formula  space group  case  method  remark  result
ZrTi3Si2Ge2  Pm  -  GGA-PBEsol  -  electronic DOS in a window of about ±0.2 eV centered on the Fermi energy 0.370 states/eV per atom
Zr3CN2  I4/mmm  -  r2SCAN+rVV10  -  electronic DOS in a window of about ±0.2 eV centered on the Fermi energy 0.256 states/eV per atom
Hf3TiN4  Pm-3m  -1.5% equibiaxial strain in (001)  GGA-PBE  -  electronic DOS in a window of about ±0.2 eV centered on the Fermi energy 0.381 states/eV per atom; E_strain 10.99 meV/atom; average of the two in-plane principal stresses (tension taken as positive) -10.40 GPa
InAlP2  P-6m2  -  GGA-PBEsol  doubtful  electronic DOS in a window of about ±0.2 eV centered on the Fermi energy 0.256 states/eV per atom
Mo6RhPt  P4/mmm  -  GGA-PBE  -  electronic DOS in a window of about ±0.2 eV centered on the Fermi energy 0.963 states/eV per atom
A15 Nb3Au  -  -  LDA  -  electronic DOS in a window of about ±0.2 eV centered on the Fermi energy 1.488 states/eV per atom
HgInAl  F-43m  -  GGA-PBE  -  electronic DOS in a window of about ±0.2 eV centered on the Fermi energy 0.375 states/eV per atom; average electron speed at the Fermi level 10.94 10⁵ m/s; GH 3.87 GPa; Hill Young's modulus EH 11.26 GPa; elastic constant C11 45.95 GPa; elastic constant C12 37.99 GPa
AuH  P63mc  -  vdW-DF  doubtful  electronic DOS in a window of about ±0.2 eV centered on the Fermi energy 0.072 states/eV per atom
CaIn  Pm-3m  -  r²SCAN  -  electronic DOS in a window of about ±0.2 eV centered on the Fermi energy 0.444 states/eV per atom; average electron speed at the Fermi level 9.592 10⁵ m/s
Sn2CrWTe6  -  sheet  GGA-PBE  -  electronic DOS in a window of about ±0.2 eV centered on the Fermi energy 0.752 states/eV per atom; spin polarization near the Fermi level -13.31 %; largest on-site spin moment 2.744 μB
Fe3TeO6  R3  +1.5% uniaxial deformation along [0001]  GGA-PBE  -  electronic DOS in a window of about ±0.2 eV centered on the Fermi energy 0.740 states/eV per atom; spin polarization near the Fermi level -41.72 %; largest on-site spin moment 3.644 μB; E_strain 0.766 meV/atom; axial stress under uniaxial loading (tensile positive) 1.389 GPa
hcp Ru  P63/mmc  -  GGA-PBEsol  -  electronic DOS in a window of about ±0.2 eV centered on the Fermi energy 0.763 states/eV per atom; average electron speed at the Fermi level 7.009 10⁵ m/s